DFT results

compound  symmetry  system  theory  remark  result
Ir-Cu-Al compound IrCuAl2  P4/mmm, tetragonal  (110) surface plane, 4.2 Å thin film  PET-OMAD-S (machine-learned potential)  -  surface energy 1.60 J/m²
LiAg3C2O6  P1  -  GGA-PBE  -  electron effective mass 0.92 electron masses
Ti-Mo-Al compound TiMoAl10  P312, trigonal  -  GGA-PBEsol  -  lattice constant a 4.910 Å; lattice constant c 8.960 Å
PbSi4Ge5  Cm  neutral Ge vacancy (site 4 of 5), 30-atom cell, from the pure elements  PET-OMat-S (machine-learned potential)  -  formation energy 2.60 eV
HfPt2Se5Te  Cm  -  GGA-PBEsol  -  lattice constant a 18.69 Å; lattice constant b 3.742 Å; lattice constant c 5.984 Å; density 8.661 g/cm³; mean distance to the nearest neighbour 2.543 Å; β of the conventional cell 90.98 °
Ta-Co-Al compound TaCo2Al  P4/mmm, tetragonal  Cu_Co, dopant: Cu, 25%  GGA-PBEsol  -  lattice constant a 2.783 Å; lattice constant c 6.582 Å; mean distance from the doped site to its 13 nearest neighbours 2.684 Å; change in volume per atom 2.177 %
hafnium titanium nitride (HfTi2N3)  P-3m1, trigonal  (10-10) surface plane, 7.9 Å thin film  DFT-LDA  doubtful: it includes the strain energy of another functional's geometry  surface energy 3.34 J/m²
ordered PtSe0.75S1.25  -  2D sheet  GGA-PBEsol  -  formation energy -0.39 eV per atom